Computed values

Calculations on CuAuBe4 in F-43m with r²SCAN yield an EFG V_zz (Cu) of 0.00 ×10²¹ V/m², an EFG V_zz (Au) of 0.00 ×10²¹ V/m², an EFG V_zz (Be) of -0.37 ×10²¹ V/m², an EFG asymmetry (Be) of 0.00, a size of the Be NMR quadrupolar coupling C_Q of 0.479 MHz and a highest NQR transition frequency for Be of 0.240 MHz.
With r2SCAN+rVV10, we obtain for monoclinic C2H2BrN3Zn in P21/c, monoclinic an EFG V_zz (Zn) of -1.45 ×10²¹ V/m², an EFG asymmetry (Zn) of 0.07, a size of the Zn NMR quadrupolar coupling C_Q of 4.28 MHz, a highest NQR transition frequency for Zn of 1.28 MHz, an EFG V_zz (Br) of 23.9 ×10²¹ V/m² and an EFG asymmetry (Br) of 0.07.
Calculations on tetragonal Ge2TeZr5 in I4/mcm, tetragonal with r²SCAN yield an EFG V_zz (Ge) of 8.65 ×10²¹ V/m², an EFG asymmetry (Ge) of 0.47, a size of the Ge NMR quadrupolar coupling C_Q of 41.0 MHz, a highest NQR transition frequency for Ge of 6.71 MHz, an EFG V_zz (Te) of 8.35 ×10²¹ V/m² and an EFG asymmetry (Te) of 0.00.
With r2SCAN+rVV10, we obtain for La3Y2Bi3 in P63/mcm an EFG V_zz (La) of -5.84 ×10²¹ V/m², an EFG asymmetry (La) of 0.39, a size of the La NMR quadrupolar coupling C_Q of 29.1 MHz, a highest NQR transition frequency for La of 6.14 MHz, an EFG V_zz (Y) of 1.43 ×10²¹ V/m² and an EFG asymmetry (Y) of 0.08.
With r2SCAN+rVV10, we obtain for rhombohedral ordered YTe0.75Se0.25 in R-3m, rhombohedral an EFG V_zz (Se) of -2.51 ×10²¹ V/m² and an EFG asymmetry (Se) of 0.00.
Calculations on bixbyite-type samarium(III) oxide with r²SCAN yield an EFG V_zz (O) of 1.30 ×10²¹ V/m², an EFG asymmetry (O) of 0.73, a size of the O NMR quadrupolar coupling C_Q of 0.802 MHz and a highest NQR transition frequency for O of 0.222 MHz.
Calculations on K2NiF4 in I4/mmm with r2SCAN+U yield an EFG V_zz (K) of -0.70 ×10²¹ V/m², an EFG asymmetry (K) of 0.00, a size of the K NMR quadrupolar coupling C_Q of 1.02 MHz, a highest NQR transition frequency for K of 0.508 MHz, an EFG V_zz (Ni) of -2.09 ×10²¹ V/m² and an EFG asymmetry (Ni) of 0.00.
Calculations on trigonal CaF6NiSr in P-31c, trigonal with r2SCAN+U yield an EFG V_zz (Sr) of -0.76 ×10²¹ V/m², an EFG asymmetry (Sr) of 0.00, a size of the Sr NMR quadrupolar coupling C_Q of 5.57 MHz, a highest NQR transition frequency for Sr of 0.928 MHz, an EFG V_zz (Ca) of 2.42 ×10²¹ V/m² and an EFG asymmetry (Ca) of 0.00.
Calculations on tetragonal Pa2Se5Sr in I4/mcm, tetragonal with r2SCAN+rVV10 yield an EFG V_zz (Sr) of 0.35 ×10²¹ V/m², an EFG asymmetry (Sr) of 0.00, a size of the Sr NMR quadrupolar coupling C_Q of 2.56 MHz and a highest NQR transition frequency for Sr of 0.427 MHz.
Calculations on Ga-1212 (Cu2GaO7PrSr2) with r2SCAN+U yield an EFG V_zz (Sr) of -3.25 ×10²¹ V/m², an EFG asymmetry (Sr) of 0.76, a size of the Sr NMR quadrupolar coupling C_Q of 24.0 MHz, a highest NQR transition frequency for Sr of 3.80 MHz, an EFG V_zz (Cu) of -11.7 ×10²¹ V/m² and an EFG asymmetry (Cu) of 0.04.
Calculations on triclinic C16H17NO2S in P-1, triclinic with r2SCAN+rVV10 yield an EFG V_zz (N) of -9.92 ×10²¹ V/m², an EFG asymmetry (N) of 0.29, a size of the N NMR quadrupolar coupling C_Q of 4.90 MHz, a highest NQR transition frequency for N of 4.04 MHz, an EFG V_zz (S) of 3.04 ×10²¹ V/m² and an EFG asymmetry (S) of 0.39.
With r²SCAN, we obtain for orthorhombic GeZr2 in Pnma, orthorhombic an EFG V_zz (Ge) of -4.83 ×10²¹ V/m², an EFG asymmetry (Ge) of 0.70, a size of the Ge NMR quadrupolar coupling C_Q of 22.9 MHz and a highest NQR transition frequency for Ge of 3.66 MHz.
With r²SCAN, we obtain for Hf2BSb in P63/mmc an EFG V_zz (Hf) of 3.51 ×10²¹ V/m², an EFG asymmetry (Hf) of 0.00, a size of the Hf NMR quadrupolar coupling C_Q of 286 MHz, a highest NQR transition frequency for Hf of 61.4 MHz, an EFG V_zz (B) of -0.01 ×10²¹ V/m² and an EFG V_zz (Sb) of -23.0 ×10²¹ V/m².
With r²SCAN, we obtain for rhombohedral AlAsPd6Sr2 in R-3m, rhombohedral an EFG V_zz (Sr) of -2.84 ×10²¹ V/m², an EFG asymmetry (Sr) of 0.00, a size of the Sr NMR quadrupolar coupling C_Q of 20.9 MHz, a highest NQR transition frequency for Sr of 3.48 MHz, an EFG V_zz (Al) of -5.72 ×10²¹ V/m² and an EFG asymmetry (Al) of 0.00.
Calculations on orthorhombic PdY2 in Pnma, orthorhombic with r²SCAN yield an EFG V_zz (Pd) of 7.70 ×10²¹ V/m², an EFG asymmetry (Pd) of 0.53, a size of the Pd NMR quadrupolar coupling C_Q of 123 MHz and a highest NQR transition frequency for Pd of 35.1 MHz.
Calculations on Fr2MgTe2 in Ibam with r2SCAN+rVV10 yield an EFG V_zz (Te) of -9.30 ×10²¹ V/m² and an EFG asymmetry (Te) of 0.03.
Calculations on C15H18ClNO2 in P-1 with r2SCAN+rVV10 yield an EFG V_zz (N) of -7.06 ×10²¹ V/m², an EFG asymmetry (N) of 0.35, a size of the N NMR quadrupolar coupling C_Q of 3.49 MHz, a highest NQR transition frequency for N of 2.92 MHz, an EFG V_zz (Cl) of 34.3 ×10²¹ V/m² and an EFG asymmetry (Cl) of 0.14.
Calculations on HfZrCoSi2 in C2/m with r²SCAN yield an EFG V_zz (Hf) of 6.66 ×10²¹ V/m², an EFG asymmetry (Hf) of 0.11, a size of the Hf NMR quadrupolar coupling C_Q of 543 MHz, a highest NQR transition frequency for Hf of 116 MHz, an EFG V_zz (Zr) of 4.42 ×10²¹ V/m² and an EFG asymmetry (Zr) of 0.68.
Calculations on monoclinic BrRbTe2Th in P21/m, monoclinic with r2SCAN+rVV10 yield an EFG V_zz (Rb) of -1.57 ×10²¹ V/m², an EFG asymmetry (Rb) of 0.29, a size of the Rb NMR quadrupolar coupling C_Q of 5.06 MHz, a highest NQR transition frequency for Rb of 2.56 MHz, an EFG V_zz (Th) of 5.73 ×10²¹ V/m² and an EFG asymmetry (Th) of 0.07.
Calculations on Eu(HF)(BF4)2F in P21/m with r²SCAN yield an EFG V_zz (H) of 3.19 ×10²¹ V/m², an EFG asymmetry (H) of 0.03, a size of the H NMR quadrupolar coupling C_Q of 0.221 MHz and a highest NQR transition frequency for H of 0.167 MHz.
Calculations on Cu2Ag3Zn7 in P2/m with r²SCAN yield an EFG V_zz (Cu) of -0.47 ×10²¹ V/m², an EFG asymmetry (Cu) of 0.33, a size of the Cu NMR quadrupolar coupling C_Q of 2.48 MHz and a highest NQR transition frequency for Cu of 1.26 MHz.
Calculations on monoclinic Mn2Pd6Sb in C2/m, monoclinic with r²SCAN yield an EFG V_zz (Mn) of -1.00 ×10²¹ V/m², an EFG asymmetry (Mn) of 0.29, a size of the Mn NMR quadrupolar coupling C_Q of 7.94 MHz, a highest NQR transition frequency for Mn of 2.34 MHz, an EFG V_zz (Sb) of -4.26 ×10²¹ V/m² and an EFG asymmetry (Sb) of 0.87.
With r²SCAN, we obtain for CaRh4In3 in P4/mmm an EFG V_zz (Ca) of 0.21 ×10²¹ V/m², an EFG asymmetry (Ca) of 0.00, a size of the Ca NMR quadrupolar coupling C_Q of 0.210 MHz, a highest NQR transition frequency for Ca of 0.045 MHz, an EFG V_zz (Rh) of -0.54 ×10²¹ V/m² and an EFG asymmetry (Rh) of 0.40.
Calculations on monoclinic CaK2S4Sn2 in C2/m, monoclinic with r2SCAN+rVV10 yield an EFG V_zz (K) of 2.28 ×10²¹ V/m², an EFG asymmetry (K) of 0.82, a size of the K NMR quadrupolar coupling C_Q of 3.33 MHz, a highest NQR transition frequency for K of 1.84 MHz, an EFG V_zz (Ca) of 0.99 ×10²¹ V/m² and an EFG asymmetry (Ca) of 0.02.
Calculations on orthorhombic Au9Ca3Sb2 in Immm, orthorhombic with r²SCAN yield an EFG V_zz (Sb) of 14.4 ×10²¹ V/m², an EFG asymmetry (Sb) of 0.90, a size of the Sb NMR quadrupolar coupling C_Q of 188 MHz and a highest NQR transition frequency for Sb of 50.6 MHz.
Calculations on C13H10F3NO2 in P-1 with r2SCAN+rVV10 yield an EFG V_zz (N) of -8.40 ×10²¹ V/m², an EFG asymmetry (N) of 0.26, a size of the N NMR quadrupolar coupling C_Q of 4.15 MHz and a highest NQR transition frequency for N of 3.39 MHz.
With r²SCAN, we obtain for AgMgScF6 in P-31c an EFG V_zz (Ag) of 0.23 ×10²¹ V/m², an EFG asymmetry (Ag) of 0.00, an EFG V_zz (Mg) of 0.46 ×10²¹ V/m², an EFG asymmetry (Mg) of 0.00, a size of the Mg NMR quadrupolar coupling C_Q of 2.21 MHz and a highest NQR transition frequency for Mg of 0.662 MHz.
With r2SCAN+U, we obtain for FeAlF5 in Immm an EFG V_zz (Fe) of 12.8 ×10²¹ V/m², an EFG asymmetry (Fe) of 0.46, an EFG V_zz (Al) of 0.51 ×10²¹ V/m², an EFG asymmetry (Al) of 0.48, a size of the Al NMR quadrupolar coupling C_Q of 1.82 MHz and a highest NQR transition frequency for Al of 0.524 MHz.
With r²SCAN, we obtain for rhombohedral Ag2AlCa in R-3m, rhombohedral an EFG V_zz (Ca) of -1.68 ×10²¹ V/m², an EFG asymmetry (Ca) of 0.00, a size of the Ca NMR quadrupolar coupling C_Q of 1.66 MHz, a highest NQR transition frequency for Ca of 0.355 MHz, an EFG V_zz (Ag) of 11.6 ×10²¹ V/m² and an EFG asymmetry (Ag) of 0.00.
With r²SCAN, we obtain for hexagonal B4Co11Ho3 in P6/mmm, hexagonal an EFG V_zz (B) of -0.28 ×10²¹ V/m², an EFG asymmetry (B) of 0.00, a size of the B NMR quadrupolar coupling C_Q of 0.274 MHz and a highest NQR transition frequency for B of 0.137 MHz.
With r2SCAN+U, we obtain for trigonal BaCaCoF6 in P-31c, trigonal an EFG V_zz (F) of 4.40 ×10²¹ V/m² and an EFG asymmetry (F) of 0.32.
Calculations on Ti2CrNiIr2Al2 in P-4m2 with r²SCAN yield an EFG V_zz (Al) of -0.58 ×10²¹ V/m², an EFG asymmetry (Al) of 0.79, a size of the Al NMR quadrupolar coupling C_Q of 2.06 MHz and a highest NQR transition frequency for Al of 0.564 MHz.